anatase titanium dioxide, pair made of magnesium incorporated on the titanium sublattice and the oxygen vacancy, q = 0
functional: r²SCAN
remark: such values missed their lab check, which had only other elements
initial-state Ti 2p binding-energy shift from the perfect crystal (mean over 2 atoms 2.6 Å from the defect's centre): -0.57 eV
initial-state Ti 2p binding-energy shift from the perfect crystal (mean over 2 atoms 3.8 Å from the defect's centre): -0.23 eV